Simulation summary

When Bi₂MgMnSe₄Br₂ (space group C2/m) is calculated with r2SCAN+rVV10, the hole effective mass along [100] is 0.49 m_e, the hole effective mass along b is 0.56 m_e and the hole effective mass along the c axis is 3.8 m_e. We ran r2SCAN+rVV10 on Ba4AsNI2 (space group P2/m) and found that its hole effective mass along b is 3.1 m_e, its m* of holes at 5° from the a-axis is 4.1 m_e and its m* of holes at 5° from the normal to (001) is 11 m_e. We ran r2SCAN on CuCdPtO₄ (space group Imma) and found that its hole effective mass along [100] is 2.6 m_e, its hole effective mass along the c axis is 2.8 m_e and its hole effective mass along b is 6.0 m_e. When LiBaGaN₂ (space group C2/m) is calculated with r2SCAN, the m* of holes at 6° from the a-axis is 0.40 m_e, the hole effective mass along b is 4.3 m_e and the m* of holes at 6° from the normal to (001) is 7.1 m_e. When C₁₂H₁₆I₃KMnO₁₅ (space group P1) is calculated with r2SCAN+U+rVV10, the hole effective mass along [100] is 0.62 m_e and the m* of holes at 3° from the normal to (001) is 12 m_e. When KBiPo₂ (space group R-3m) is calculated with r2SCAN+rVV10, the basal-plane hole effective mass is 0.90 m_e and the hole effective mass along the c axis is 8.8 m_e. When CsRb2Ca2Br7 (space group I4/mmm) is calculated with r2SCAN+rVV10, the basal-plane hole effective mass is 3.9 m_e and the hole effective mass along the c axis is 2.6 m_e. When α-La₂S₃ is calculated with r2SCAN+rVV10, the hole effective mass along the c axis is 0.93 m_e, the hole effective mass along [100] is 0.98 m_e and the hole effective mass along b is 1.7 m_e. We ran r2SCAN+rVV10 on RbAuTe₂ (space group P4/mbm) and found that its basal-plane hole effective mass is 1.0 m_e and its hole effective mass along the c axis is 28 m_e. When CdInCrS4 (space group Imma) is calculated with r2SCAN, the hole effective mass along b is 0.62 m_e, the hole effective mass along the c axis is 4.2 m_e and the hole effective mass along [100] is 5.0 m_e. When Sr₄GeN₄ (space group P2₁/c) is calculated with r2SCAN, the hole effective mass along b is 3.7 m_e, the hole eff. mass (20° from [101]) is 6.7 m_e and the hole eff. mass (9° from [10−1]) is 12 m_e. We ran r2SCAN+rVV10 on ZnIn₂Se₄ (space group R3m) and found that its basal-plane hole effective mass is 0.50 m_e.